Computed values

At the HSE06 level, monoclinic BaAs$_{2}$Se$_{4}$ (P2$_{1}$/c) shows a calculated least direct gap of 1.78 eV and a calculated band gap with spin-orbit coupling of 1.56 eV.
According to r²SCAN, hexagonal intermetallic KPd$_{2}$Hg$_{3}$ (P6/mmm) has a formation energy of -0.26 eV per atom.
At the r²SCAN level, hexagonal potassium copper selenide KCuSe (P6$_{3}$/mmc) shows a shear modulus of 25 GPa and a Young's modulus of 63 GPa.
At the r²SCAN level, rhombohedral barium molybdenum nitride Ba$_{3}$MoN$_{3}$ (R$\bar{3}$) shows a volume of 23.0 Å³ per atom.
According to r²SCAN, the trigonal strontium yttrium selenide SrY$_{2}$Se$_{3}$ (10$\bar{1}$2) surface (P$\bar{3}$m1) has an adsorption energy of whole NH3 in r2SCAN of -0.91 eV.
At the r²SCAN level, Ti8C4N3 (C2/m) shows a net magnetic moment of 0.00 μB per atom.
According to r2SCAN+rVV10, rhombohedral thallium samarium telluride TlSmTe$_{2}$ (R$\bar{3}$m) has an elongation of the equilibrium shape of 1, a flatness of the equilibrium shape of 1.49, a share of the equilibrium shape on its main form of face of 55 %, a mean surface energy of the equilibrium shape of 0.41 J/m², a formation energy of a 5 nm particle of -1.127 eV per atom and a sphericity of the equilibrium shape of 0.862.
According to derived from HSE06, and from the study of a defect (r2SCAN+rVV10, against HSE06's band edges), an iridium-on-platinum substitution (Ir$_{Pt}$) in triclinic PtC$_{4}$O$_{2}$N$_{2}$H$_{10}$Cl$_{2}$ (P$\bar{1}$) has a distance of the dopant's acceptor level from the nearer band edge of 1.50 eV.
At the r²SCAN level, a dilute As impurity in monoclinic nickel palladium silicide NiPdSi$_{2}$ (P2$_{1}$/m) shows a heat of solution of As of 0.49 eV, a heat of solution of As at saturation of 0.65 eV and a change of volume by one atom of As of 4.1 Å³.
According to r²SCAN, the cubic intermetallic Fe$_{2}$HfAl (331) surface (Fm$\bar{3}$m) has a surface energy of 2.07 J/m².
At the r²SCAN level, tetragonal Li$_{7}$CuMg$_{48}$Sc$_{8}$O$_{64}$ (I4/mmm) shows a formation energy of -3.01 eV per atom.
According to the study of a defect (r2SCAN+rVV10, against HSE06's band edges), Cr on Si's site in CdI2-type SiS2 (P-3m1) has a defect's formation energy in mid-gap, under the growth that favours it of 0.18 eV.
At the r²SCAN level, D0a TaNi$_{3}$ shows a bulk modulus of 244 GPa.
According to r²SCAN, interstitial B in La8Ge5Bi (I-4) has a binding energy of one added B atom of -0.87 eV, a volume that one added B atom takes up of 7.8 Å³ and a change of the cell's net moment with one B atom added of 0.00 μB.
According to r²SCAN, hexagonal magnesium platinum aluminum silicide Mg$_{4}$Pt$_{2}$AlSi (P$\bar{6}$m2) has a calculated band gap of 0.00 eV.
According to r²SCAN, trigonal intermetallic Er$_{2}$CuGa$_{3}$ (P3m1) has a density of 8.81 g/cm³, an energy above competing phases of -12 meV/atom and a states at Fermi level of 0.16 per eV per atom.